With MACE-MPA-0 (machine-learned potential), we obtain for a (11-20)-oriented surface of rhombohedral Zn2Zr3La2 (space group R3m) (slab thickness = 12.7 Å) a surface energy per unit area of 0.99 J/m^2.
Calculations on a (11-20)-oriented surface of rhombohedral Co4Ir3 (space group R3m) (slab thickness = 5.2 Å) with r2SCAN meta-GGA (remark: doubtful) yield a surface energy per unit area of 2.65 J/m^2.
With MACE-MPA-0 (machine-learned potential), we obtain for a (010)-oriented surface of orthorhombic Cu2La2O5 (space group Pbam) (slab thickness = 15.6 Å) a surface energy per unit area of 0.49 J/m^2.
With r2SCAN meta-GGA, we obtain for a (100)-oriented surface of tetragonal ScGeSe (space group P4/nmm) (slab thickness = 5.5 Å) a surface energy per unit area of 1.20 J/m^2.
Calculations on a (11-20)-oriented surface of rhombohedral GaIrCaBa (space group R3m) (slab thickness = 4.3 Å) with r2SCAN meta-GGA yield a surface energy per unit area of 0.58 J/m^2.
Calculations on the (100) surface of V4Ru4Ir5 (space group I4/m) (9.7 Å film) with DFT (PBEsol) yield a surface energy per unit area of 3.50 J/m^2.
Calculations on the (010) surface of ZrTiNbN3 (space group C2/c) (9.3 Å film) with DFT (PBEsol) yield a surface energy per unit area of 2.57 J/m^2.
With r2SCAN meta-GGA, we obtain for a (010)-oriented surface of monoclinic ordered CaS0.8Se0.2 (space group C2/m) (slab thickness = 6.0 Å) a surface energy per unit area of 1.08 J/m^2.
Calculations on a (100)-oriented surface of tetragonal NiNbSi2 (space group P4/nmm) (slab thickness = 5.3 Å) with MACE-MPA-0 (machine-learned potential) yield a surface energy per unit area of 2.27 J/m^2.
Calculations on the (010) surface of α-RuP4 (space group P21/c) (9.3 Å film) with DFT-LDA (remark: doubtful: it includes the strain energy of another functional's geometry) yield a surface energy per unit area of 2.17 J/m^2.
With vdW-DF3-opt1, we obtain for a (110)-oriented surface of cubic TlHgYMg (space group F-43m) (slab thickness = 15.3 Å) (remark: doubtful: it includes the strain energy of another functional's geometry) a surface energy per unit area of 0.83 J/m^2.
Calculations on a (010)-oriented surface of orthorhombic LaAsS (space group Pnma) (slab thickness = 7.9 Å) with DFT (PBEsol) yield a surface energy per unit area of 0.99 J/m^2.
Calculations on the (100) surface of V4Pd (space group Fmmm) (9.2 Å film) with HSE06 hybrid DFT (remark: doubtful: it includes the strain energy of another functional's geometry) yield a surface energy per unit area of 2.49 J/m^2.
With PET-OMat-S (machine-learned potential), we obtain for a (110)-oriented surface of tetragonal PdCo4Sc5 (space group P4/mmm) (slab thickness = 8.7 Å) a surface energy per unit area of 1.43 J/m^2.
With DFT (PBEsol), we obtain for a (010)-oriented surface of monoclinic RuSc2GeSi (space group C2/m) (slab thickness = 8.1 Å) a surface energy per unit area of 2.12 J/m^2.
With WC, we obtain for the (110) surface of PtHg (space group P4/mmm) (4.2 Å film) (remark: doubtful: it includes the strain energy of another functional's geometry) a surface energy per unit area of 1.63 J/m^2.
Calculations on a (100)-oriented surface of tetragonal GaZnCuIr (space group I-4m2) (slab thickness = 9.5 Å) with vdW-DF-C09 (remark: doubtful: it includes the strain energy of another functional's geometry) yield a surface energy per unit area of 2.12 J/m^2.
Calculations on a (10-10)-oriented surface of hexagonal BiGa3 (space group P63/mmc) (slab thickness = 11.4 Å) with PBEsol+D3(BJ) (remark: doubtful: it includes the strain energy of another functional's geometry) yield a surface energy per unit area of 0.77 J/m^2.
Calculations on a (11-20)-oriented surface of rhombohedral InTeS2 (space group R-3m) (slab thickness = 3.8 Å) with r2SCAN+D3(BJ)-ATM yield a surface energy per unit area of 0.31 J/m^2.
With PET-OMat-S (machine-learned potential), we obtain for the (110) surface of Hf3Zr2CN4 (space group I4mm) (6.8 Å film) a surface energy per unit area of 1.21 J/m^2.
Calculations on the (001) surface of Pd5Ag2 (space group C2/c) (10.7 Å film) with r2SCAN+rVV10 yield a surface energy per unit area of 1.98 J/m^2.
With HSE06 hybrid DFT, we obtain for a (11-20)-oriented surface of trigonal ordered Cd0.25Hg0.5Zn0.25S (space group P3m1) (slab thickness = 4.0 Å) a surface energy per unit area of 0.19 J/m^2.
Calculations on a (001)-oriented surface of monoclinic SnBa2Te3 (space group C2/c) (slab thickness = 13.6 Å) with HISS (remark: doubtful: it includes the strain energy of another functional's geometry) yield a surface energy per unit area of 0.29 J/m^2.
With DFT-LDA, we obtain for a (10-11)-oriented surface of hexagonal Mn2Te3 (space group P63/mcm) (slab thickness = 8.1 Å) (remark: doubtful: it includes the strain energy of another functional's geometry) a surface energy per unit area of 0.66 J/m^2.